At the rev-vdW-DF2 level, the transition state for diffusion of N into the stepped Ir(211) surface (1.4 N atoms/nm², between its most stable site on the surface and that up to 2.15 Å deep) shows a vibrational frequency of N in the fixed host (lower of two modes across the path) of 453 cm⁻¹ and a vibrational frequency of N in the fixed host (higher of two modes across the path) of 831 cm⁻¹. At the r2SCAN level, oxygen vacancy containing a single hydrogen atom, low-density amorphous InGaZnO₄, 5.24 g/cc (charge 0, with H bonded to Zn at 1.62 Å, In at 2.23 Å, and 2.76 Å from the nearest O) (remark: a learned potential made the glass) shows a Bader charge of H of -0.45 e.